First-principles data

Within r2SCAN meta-GGA, a neutral In_Si center in In2CdSiAs4 (#121) (32-atom supercell, referenced to the pure elements) is found to have a defect formation enthalpy ΔH_f of 0.49 eV.
Within PET-OMat-S (machine-learned potential), a neutral Cd_Mg center (site 4 of 4) in Cd3Mg5S8 (#81) (32-atom supercell, referenced to the pure elements) is found to have a defect formation enthalpy ΔH_f of 1.57 eV.
Within HSE06 hybrid DFT, a neutral V_Rh center (next to 2 Mo and 10 Rh) in Rh7Mo (#225) (Mo-rich environment, 32 atoms per supercell) (remark: doubtful: it includes the strain energy of another functional's geometry) is found to have a defect formation enthalpy ΔH_f of 2.39 eV.
A neutral V_Fe center (next to 6 Fe and 2 Pt) in PtFe7 (#229) (Pt-rich environment, 32 atoms per supercell) was studied in r2SCAN+rVV10 (remark: doubtful: it includes the strain energy of another functional's geometry), where its defect formation enthalpy ΔH_f equals 2.03 eV.
Within HSE06 hybrid DFT, a neutral In_i center in AlIn6As5Sb2 (#1) (28-atom supercell, referenced to the pure elements) (remark: doubtful: it includes the strain energy of another functional's geometry) is found to have a defect formation enthalpy ΔH_f of 3.00 eV.
Within rVV10, a neutral V_Se center (site 4 of 7) in Sn3Zr2S3Se7 (#1) (30-atom supercell, referenced to the pure elements) (remark: doubtful: it relaxed to a cell whose proportions differ from the given one's by over 8%) is found to have a defect formation enthalpy ΔH_f of 0.68 eV.
A neutral Te_i center in Zn7MgSeTe7 (#8) (32-atom supercell, referenced to the pure elements) was studied in r2SCAN+rVV10+SOC (remark: doubtful: it includes the strain energy of another functional's geometry), where its defect formation enthalpy ΔH_f equals 2.54 eV.
Within r2SCAN meta-GGA, a neutral F interstitial in LiInRh4O8 (F-43m) (28-atom cell, from the pure elements) is found to have a defect formation enthalpy ΔH_f of -1.14 eV.
A neutral Au_Cu center in CuAu3Pd2 (#12) (36-atom supercell, referenced to the pure elements) was studied in DFT (PBEsol), where its defect formation enthalpy ΔH_f equals 0.21 eV.
Within r2SCAN+rVV10, a neutral V_Sb center (4-fold site) in NiRh4Sr2Sb3 (#115) (30-atom supercell, referenced to the pure elements) (remark: doubtful: it includes the strain energy of another functional's geometry) is found to have a defect formation enthalpy ΔH_f of 3.06 eV.
Within DFT-LDA, a neutral V_P center (next to 4 S) in Tl2LaP2S7 (#12) (24-atom supercell, referenced to the pure elements) (remark: doubtful: it includes the strain energy of another functional's geometry) is found to have a defect formation enthalpy ΔH_f of 3.11 eV.
Within DFT (PBEsol), a neutral Li_Nb center in NbLiTe2 (#194) (32-atom supercell, referenced to the pure elements) (remark: doubtful) is found to have a defect formation enthalpy ΔH_f of 1.31 eV.
A neutral Ni vacancy (10-fold site) in LaNb2Ni9 (C2/m) (36-atom cell, from the pure elements) was studied in DFT (PBEsol), where its defect formation enthalpy ΔH_f equals 1.97 eV.
Within HSE06 hybrid DFT, a neutral V_Te center (next to 6 In) in Ga2In2STe3 (#160) (32-atom supercell, referenced to the pure elements) (remark: doubtful: it includes the strain energy of another functional's geometry) is found to have a defect formation enthalpy ΔH_f of 1.54 eV.
Within r2SCAN meta-GGA, a neutral Vac_V center (9-fold site) in V3Te2 (#139) (Te-rich environment, 25 atoms per supercell) (remark: doubtful: it includes the strain energy of another functional's geometry) is found to have a defect formation enthalpy ΔH_f of 1.29 eV.
A neutral Al-on-As antisite (site 1 of 4) in Ga2Al5BAs8 (Fmm2) (32-atom cell, from the pure elements) was studied in r2SCAN meta-GGA (remark: doubtful), where its defect formation enthalpy ΔH_f equals 3.42 eV.
A neutral V_Se center (next to 4 Hg) in Zn3Hg3S4Se2 (#8) (36-atom supercell, referenced to the pure elements) was studied in vdW-DF2 (remark: doubtful: it includes the strain energy of another functional's geometry), where its defect formation enthalpy ΔH_f equals -1.26 eV.
A neutral V_Ti center (6-fold site) in Pt3Ti5 (#115) (Pt-rich environment, 32 atoms per supercell) was studied in HSE06 hybrid DFT (remark: doubtful: it includes the strain energy of another functional's geometry), where its defect formation enthalpy ΔH_f equals 2.06 eV.
A neutral V_Ca center in AuIr3Ca2Ge4 (#115) (40-atom supercell, referenced to the pure elements) was studied in PET-MAD-S 1.6 (machine-learned potential), where its defect formation enthalpy ΔH_f equals 3.56 eV.
A neutral Mo_V center (site 1 of 2) in MoWV2S8 (#156) (36-atom supercell, referenced to the pure elements) was studied in PET-OMat-S (machine-learned potential) (remark: doubtful: it includes the strain energy of another functional's geometry), where its defect formation enthalpy ΔH_f equals 0.03 eV.
A neutral V_Al center (site 1 of 2) in Al2NiIrMo12 (#25) (32-atom supercell, referenced to the pure elements) was studied in SevenNet-l3i5 (machine-learned potential), where its defect formation enthalpy ΔH_f equals 3.38 eV.
Within r2SCAN meta-GGA, a neutral V_Rh center in Rh3ScB (#221) (35-atom supercell, referenced to the pure elements) is found to have a defect formation enthalpy ΔH_f of 1.17 eV.
A neutral Te_i center in PtSnS2Te2 (#6) (24-atom supercell, referenced to the pure elements) was studied in rVV10, where its defect formation enthalpy ΔH_f equals 1.90 eV.
Within r2SCAN meta-GGA, a neutral W vacancy (site 3 of 3) in VWN2 (P3m1) (48-atom cell, from the pure elements) is found to have a defect formation enthalpy ΔH_f of -1.38 eV.
Within SevenNet-0 (machine-learned potential), a neutral Mo_Cr center in CrMo3 (#223) (Mo-rich environment, 32 atoms per supercell) is found to have a defect formation enthalpy ΔH_f of -0.13 eV.
A neutral As vacancy (4-fold site) in La2Rh4AuAs3 (P-4m2) (30-atom cell, from the pure elements) was studied in DFT (PBEsol), where its defect formation enthalpy ΔH_f equals 2.08 eV.
Within PET-MAD-S 1.6 (machine-learned potential), a neutral V_Ir center in IrGe4 (#15) (Ir-rich environment, 30 atoms per supercell) (remark: doubtful: it relaxed to a cell whose proportions differ from the given one's by over 8%) is found to have a defect formation enthalpy ΔH_f of 3.51 eV.
A neutral Cd vacancy (site 2 of 2) in Cd3SnS4 (P4/mmm) (32-atom cell, from the pure elements) was studied in r2SCAN meta-GGA (remark: doubtful), where its defect formation enthalpy ΔH_f equals 1.43 eV.
A neutral Si vacancy (next to 5 Si, 2 Ta and 3 W) in TaWSi4 (C2/m) (36-atom cell, from the pure elements) was studied in r2SCAN+SOC (remark: doubtful: it includes the strain energy of another functional's geometry), where its defect formation enthalpy ΔH_f equals 2.82 eV.
A neutral V_O center in barium cuprate (#123) (32-atom supercell, referenced to the pure elements) was studied in SevenNet-0 (machine-learned potential), where its defect formation enthalpy ΔH_f equals 1.52 eV.
A neutral Sn_Bi center in BiSnIn2Au2 (#160) (24-atom supercell, referenced to the pure elements) was studied in r2SCAN meta-GGA, where its defect formation enthalpy ΔH_f equals -0.19 eV.
A neutral V_Ni center (site 2 of 5) in GaNi14Mo (#123) (32-atom supercell, referenced to the pure elements) was studied in DFT (PBEsol), where its defect formation enthalpy ΔH_f equals 1.41 eV.